| Compound | Symmetry | Functional | Remark | Theoretical band gap [eV] |
|---|---|---|---|---|
| SnTaSi4CGe5 | R3, #146 | optB86b-vdW | - | 0.00 |
| Bi2Sb2O3 | R-3m | r²SCAN+D3(BJ) | - | 0.00 |
| VScB2O6 | R-3, #148 | DFT (PBEsol) | doubtful: the gap is so narrow that the bands may be crossed or inverted | 0.10 |
| InK3F6 | I4/m, #87 | SCAN | - | 6.09 |